| compound | space group | functional | ⟨d$_{NN}$⟩ (Pt site, 4-fold coordination) [Å] |
|---|---|---|---|
| PtSeBr | C2/m | r2SCAN+rVV10 | 2.447 |